DFT results

PtRh7Ru4 (P-1, triclinic) | DFT-r2SCAN | formation enthalpy 0.01 eV per atom
Fe2Mn7Zr3 (R-3m, rhombohedral) | DFT-r2SCAN | formation enthalpy -0.03 eV per atom
Sc5Co2Bi (I4/mcm) | DFT-r2SCAN | formation enthalpy -0.34 eV per atom
Sr3Rh7Cu2 (R-3m) | DFT-r2SCAN | formation enthalpy -0.20 eV per atom
BiNa3Sc2Se6 (C2/m, monoclinic) | DFT-r2SCAN | formation enthalpy -1.50 eV per atom
LaAu2Si2 (I4/mmm) | DFT-r2SCAN | formation enthalpy -0.69 eV per atom
Cl6GaHfK (P-31c, trigonal) | r²SCAN+rVV10 | formation enthalpy -1.90 eV per atom
CsF6Na2Tl (R3, rhombohedral) | DFT-r2SCAN | formation enthalpy -2.60 eV per atom
AlAu2La (R-3m, rhombohedral) | DFT-r2SCAN | formation enthalpy -0.77 eV per atom
C5Ca4CuNi2 (C2/m, monoclinic) | DFT-r2SCAN | formation enthalpy -0.23 eV per atom
GaMg5Pt6 (Immm, orthorhombic) | DFT-r2SCAN | formation enthalpy -0.89 eV per atom
AlH2KNi3O12Si3 (P1, triclinic) | r²SCAN+U | formation enthalpy -2.36 eV per atom
ordered Sr2CuW0.8Mo0.2O6 (I4/m, tetragonal) | r²SCAN+U | formation enthalpy -2.48 eV per atom
GaMo3Te3 (P6_3/m, hexagonal) | r²SCAN+rVV10 | formation enthalpy -0.21 eV per atom
Ga3MgRh4 (Pmmm, orthorhombic) | DFT-r2SCAN | formation enthalpy -0.77 eV per atom
Ti2YZn9 (R-3m, rhombohedral) | DFT-r2SCAN | formation enthalpy -0.31 eV per atom
Ca4H14Mg3 (P-62m, hexagonal) | DFT-r2SCAN | formation enthalpy -0.50 eV per atom
C3HF6KO4S2 (C2/c, monoclinic) | r²SCAN+rVV10 | formation enthalpy -1.35 eV per atom
Au2CuHfSc2Zn3 (Amm2, orthorhombic) | DFT-r2SCAN | formation enthalpy -0.52 eV per atom
BiCu2La3O8 (P4mm, tetragonal) | r²SCAN+U | formation enthalpy -2.49 eV per atom
In3IrMg3Rh2 (P-62m, hexagonal) | DFT-r2SCAN | formation enthalpy -0.40 eV per atom
ordered Cs0.5Li0.5PmS2 (Cmcm, orthorhombic) | r²SCAN+rVV10 | formation enthalpy -2.12 eV per atom
AuF6Sr2 (Cmce, orthorhombic) | DFT-r2SCAN | formation enthalpy -3.17 eV per atom
Ga3ITe3 (Pnma, orthorhombic) | r²SCAN+rVV10 | formation enthalpy -0.47 eV per atom